DFT results

## ScZr$_2$TaSnC$_3$ (space group P6$_3$mc)
DFT-r2SCAN results
bulk modulus: 170 GPa

## ordered GeSe$_{0.2}$S$_{0.8}$ (space group C2/m)
DFT-r2SCAN results
bulk modulus: 54 GPa

## Mg$_3$Nb$_6$O$_{11}$ (space group P$\bar{3}$m1)
r²SCAN+rVV10 results
bulk modulus: 201 GPa

## MgZn$_3$TeS$_3$ (space group Cm)
r²SCAN+rVV10 results
bulk modulus: 66 GPa

## BaIrSb2 (space group Cmcm)
r²SCAN+rVV10 results
bulk modulus: 75 GPa

## Mg$_3$CoV$_4$P$_{16}$O$_{48}$ (space group P2)
r²SCAN+U results
bulk modulus: 67 GPa

## In6Ga6O15(AsO4)2 (space group P321)
r²SCAN+rVV10 results
bulk modulus: 129 GPa

## Cu$_3$Zr$_2$N$_2$S$_3$ (space group R3m)
DFT-r2SCAN results
bulk modulus: 120 GPa

## Ba$_8$SiO$_6$ (space group I4/mmm)
DFT-r2SCAN results
bulk modulus: 54 GPa

## CaPb(BO$_3$)$_2$ (space group R$\bar{3}$)
DFT-r2SCAN results
bulk modulus: 115 GPa

## Ca$_3$N$_2$ (space group P$\bar{1}$)
DFT-r2SCAN results
bulk modulus: 52 GPa

## Cu$_2$ThSe$_3$ (space group Cmcm)
DFT-r2SCAN results
bulk modulus: 81 GPa

## Heusler Co$_2$NbAl (space group Fm$\bar{3}$m)
DFT-r2SCAN results
bulk modulus: 201 GPa

## WO2F2 (space group R3c)
r²SCAN+rVV10 results
bulk modulus: 20 GPa

## Ti$_2$W$_{11}$Al$_5$ (space group P2/m)
DFT-r2SCAN results
bulk modulus: 203 GPa

## Pd2Sc2O7 (space group Fd-3m)
DFT-r2SCAN results
bulk modulus: 217 GPa